First-principles data

Crystal & Case & Functional & Remark & Width of a shear domain wall (Frenkel-Kontorova model) [nm] \\
\hline
an antiparallel bilayer of Bi2Se3 sliding from AbCaB CbAcB to AbCaB AcBaC stacking & sites lettered from the bottom, anions in capitals & r2SCAN+rVV10 & this method missed its lab check & 3.66 \\
a bilayer of HfSSe (S-Hf-Se from the bottom) on HfSSe (Se-Hf-S from the bottom) sliding from AcB CaB to AcB AbC stacking & sites lettered from the bottom, anions in capitals & LDA & the same calculation in r2SCAN+rVV10 missed its lab check & 4.92 \\